With rMS-RPBEl, we obtain for monoclinic CoPt2PdGe4 [Pm] (remark: doubtful: it includes the strain energy of another functional's geometry) a formation energy of -0.5 eV/atom.